Simulation summary

According to a photodiode's simulation (drift-diffusion, with HSE06's gap and carriers and r2SCAN+rVV10's spectrum), GeSeS (I212121) (wavelength: 980, thickness: 1500, diameter: 30, bias: 3, gap: HSE06, bands: hse06) has a QE at 980 nm of 0.00 % and a bandwidth × quantum efficiency of 0.00 GHz.
According to r2SCAN meta-GGA, monoclinic SnZnNa₂O₄ (Pc, monoclinic) has a formation enthalpy of -1.73 eV per atom.
At the phonons at Γ and the response to a field (r2SCAN+rVV10) level, tetragonal AgBaTeF (P4/nmm, tetragonal) shows an ε_static as supplied to AMSET of 12.5 and an effective polar optical phonon energy ħω_po of 24 meV.
According to r2SCAN+rVV10, the (221̄) monoclinic Sr₃LaC₂N₄F₅ surface (Cm, monoclinic) has a surface formation energy of 0.88 J/m2.
According to r2SCAN meta-GGA, hexagonal Bi₃Ga₃Zr₁₀ (P6̄2m, hexagonal) has a mean atomic volume of 22.0 A^3/atom.
According to r2SCAN meta-GGA, tetragonal InZnGeAs₃ (I4̄2d, tetragonal) (spin-unpolarized) has a mean atomic volume of 24.4 A^3/atom.
According to the bands' velocities (r2SCAN, with PBEsol's spin-orbit correction), cubic Re₃Ta₅ (Im3̄m, cubic) (spin-orbit: if heavy) has a ħω_p (r²SCAN) of 5.24 eV.
At the Boltzmann equation in r2SCAN+U level, tetragonal spinel Cu₂GeO₄ (remark: without scattering by spins) shows a ratio of maximum to minimum directional lattice thermal conductivity at 300 K from the Boltzmann transport equation with r2SCAN+U of 3.83, a lattice thermal conductivity along the least conductive direction at 300 K (BTE, r2SCAN+U) of 6.60 W/m·K, a Tr(κ_ph)/3 at 300 K from the phonon Boltzmann equation at the r2SCAN+U level of 19.07 W/m·K and a r2SCAN+U direction-averaged lattice thermal conductivity κ_L for 20 nm grains at 300 K of 6.53 W/m·K.
According to r2SCAN+rVV10, PdSbAs (P213) has a shear modulus of elasticity of 49 GPa and a Young's modulus (Y) of 127 GPa.
At the r2SCAN+U level, the (201) surface of Ni2CrO2(BO3) (Pbam) shows a surface formation energy of 1.37 J/m2.
At the G₀W₀@r2SCAN level, hexagonal Hf₂Se (dihafnium selenide) (P6₃/mmc, hexagonal) (start: r²SCAN) shows a G0W0 quasiparticle weight at the Fermi level (r2SCAN starting point) of 0.70, a G0W0 band narrowing at the Fermi level (r2SCAN starting point) of -3 % and a G0W0 occupied bandwidth (r2SCAN starting point) of 8.40 eV.
According to HSE06 hybrid DFT, hexagonal AuLaO₂ (P6₃/mmc, hexagonal) has a calculated smallest valence-to-conduction band separation at the same k-point of 3.87 eV, a calculated SOC-corrected band gap of 3.49 eV, a crystallographic density D_x of 7.90 g/cc and a decomposition energy ΔE_d (compound minus competing phases) of 25 meV/atom.
According to perturbation theory for the Raman spectrum (r2SCAN, on rev-vdW-DF2's modes), anticotunnite sodium sulfide has an area fraction of the strongest peak in the Raman spectrum of 15 %.
At the Boltzmann equation in r2SCAN+rVV10 level, orthorhombic MgSiN2 (Pna21) shows a coherence fraction κ_C/(κ_P + κ_C) at 300 K from r2SCAN BTE calculations of 0.52 %, a κ_L anisotropy (max/min) at 300 K from the r²SCAN phonon BTE of 1.15, a minimum over directions of the lattice thermal conductivity (LTC) at 300 K using r²SCAN with a dispersion correction of 54.4 W/m·K, an average relative linewidth ⟨Γ/ω⟩ at 300 K from the r2SCAN phonon Boltzmann equation of 0.40 % and a lattice thermal conductivity (κ_xx + κ_yy + κ_zz)/3 at 300 K (r2SCAN, BTE) of 59.59 W/m·K. Experiment gives it a thermal conductivity of 23 W/(m K) (ceramic, 300 K).
At the r2SCAN meta-GGA level, orthorhombic Tm₂SrO₄ (Pnma, orthorhombic) (remark: 4f moments left out) shows a net spin moment of 0.00 Bohr magnetons per atom.
According to r2SCAN+U, Mn3Fe2Ge3O12 (Ia-3d) has a net spin moment of 0.25 Bohr magnetons per atom.
At the r2SCAN meta-GGA level, 2H-CuYO₂ (P6₃/mmc, hexagonal) shows a minimum Grüneisen parameter of zone-center modes above 50 cm⁻¹ of -0.46, a Grüneisen constant of the highest-wavenumber vibration at the Brillouin zone centre of 1.13, a pressure derivative of the highest zone-centre vibrational frequency of 6.67 cm⁻¹ per GPa, a highest Γ-point phonon frequency without LO–TO splitting of 731 cm^-1, a dω/dP of the highest-frequency Raman mode of 6.13 cm⁻¹ per GPa and a hydrostatic bulk modulus of 124 GPa.
At the HSE06 hybrid DFT level, trigonal Zn₄CaSe₅ (P3m1, trigonal) shows a calculated VBM–CBM gap of 0.72 eV.
At the r2SCAN meta-GGA level, tetragonal Mo₅SiB₂ (molybdenum borosilicide) (I4/mcm, tetragonal) shows a crystallographic density D_x of 8.74 g/cc, a decomposition energy ΔE_d (compound minus competing phases) of 3 meV/atom, a cohesion energy of 6.07 eV per atom and a DOS(E_F) of 0.57 per eV per atom. When Mo5SiB2 (I4/mcm) is measured, the density is 8.8 g/cm³ (T2, tetragonal D8).
According to r2SCAN meta-GGA, tetragonal ZnAu₅Sr (I4̄m2, tetragonal) has a crystallographic density D_x of 13.74 g/cc, a decomposition energy ΔE_d (compound minus competing phases) of 16 meV/atom, a cohesion energy of 3.36 eV per atom and a DOS(E_F) of 0.32 per eV per atom.
According to r2SCAN+rVV10, the (101̄4) rhombohedral TmCsS₂ surface (R3̄m, rhombohedral) has a surface formation energy of 0.48 J/m2.
At the r2SCANh level, triclinic Al₁₇O₂₁N₃ (P1, triclinic) shows a mean atomic volume of 9.1 A^3/atom.
At the r2SCAN with the gap of HSE06, with independent particles level, In6ReO12 (R-3) (gap: HSE06) shows a layer thickness d (OD = 3, λ = 193 nm) of 178 nm, a Re(ñ) of the film at 193 nm of 1.88 and an extinction coefficient k of the film at 193 nm of 0.59.
According to r2SCAN meta-GGA, zinc-blende beryllium selenide (F4̄3m, cubic) has a r2SCAN-BTE κ_l ∥ a at 300 K of 100.24 W/m·K, a κ_lat,b (300 K, BTE, r2SCAN) of 100.24 W/m·K, a c-axis lattice thermal conductivity at 300 K from the Boltzmann transport equation with r2SCAN of 100.24 W/m·K, a r2SCAN BTE mean free path Λ_50 at 50% thermal conductivity accumulation at 300 K of 124.4 nm, an average lattice thermal conductivity κ_L at 300 K without isotope scattering (Boltzmann transport equation, r2SCAN) of 240.32 W/m·K and a four-phonon contribution to the total scattering rate of heat-carrying phonons at 300 K (BTE, r2SCAN) of 7.8 %.
At the HSE06 hybrid DFT level, orthorhombic NaAs (P2₁2₁2₁, orthorhombic) shows a calculated smallest valence-to-conduction band separation at the same k-point of 1.21 eV, a crystallographic density D_x of 3.34 g/cc and a decomposition energy ΔE_d (compound minus competing phases) of -38 meV/atom.
According to Boltzmann equation in the hybrid HSE06, with Li's mass set to 107.9, layered perovskite TiLaLiO₄ (temperature: 300, mass of: Li, mass: 107.9) has a wave-like tunneling fraction of κ_L at 300 K from the HSE06 Boltzmann transport equation with one element's atomic mass altered of 12.29 %, a proportion of heat-carrying phonon scattering due to 4-phonon interactions at 300 K (Peierls-Boltzmann equation, HSE06 hybrid functional, one element assigned a different mass) of 9.4 %, a Λ_50% of κ_L accumulation (300 K, BTE, HSE06, one element's mass changed) of 15.2 nm, a κ_lat(300 K) along the a axis from the BTE with HSE06 force constants and mass substitution on one element of 4.65 W/m·K, a κ_ph,b (300 K, HSE06 BTE, modified mass for one atomic species) of 4.65 W/m·K and a κ_lat,c (300 K, BTE, HSE06, mass substitution on one element) of 2.60 W/m·K.
At the r2SCAN meta-GGA level, orthorhombic Ga₃FeMn₂ (Cmce, orthorhombic) shows a formation enthalpy of -0.19 eV per atom.
At the r2SCAN meta-GGA level, YZnAsO (P4/nmm) shows a mean atomic volume of 17.2 A^3/atom.
At the r2SCAN+U level, tetragonal CrTaO₄ (chromium tantalate) (I4₁md, tetragonal) shows a formation enthalpy of -2.88 eV per atom.
According to r2SCAN meta-GGA, rhombohedral In₃Ir₂Li₃ (R3m, rhombohedral) has a middle principal plasma frequency normalised by the highest of 1, a solar absorptance α_s (flat surface) of 31 %, a luminous transmittance in daylight (10 nm film) of 36 %, a localized surface plasmon resonance quality factor −ε_1/ε_2 at 532 nm of 0.61, a spectral reflectance at 532 nm of 58 % and an absolute reflectance anisotropy between polarizations at 532 nm of 3 points.
At the r2SCAN meta-GGA level, orthorhombic ZnCa₂Si (Amm2, orthorhombic) shows a net spin moment of 0.00 Bohr magnetons per atom.
At the HSE06 hybrid DFT level, triclinic MoScO₄ (P1̄, triclinic) shows a calculated smallest valence-to-conduction band separation at the same k-point of 1.92 eV and a calculated SOC-corrected band gap of 1.91 eV.